Calculated properties

1. Rb4HClBr2 (P2/m, No. 10): N12-SX (remark: doubtful) electron effective mass m* 1.28 m_0
2. ZrPdIn (P63/mmc): SevenNet-l3i5 (machine-learned potential) (remark: without LO-TO splitting) highest-frequency Γ mode without LO–TO splitting 230 cm⁻¹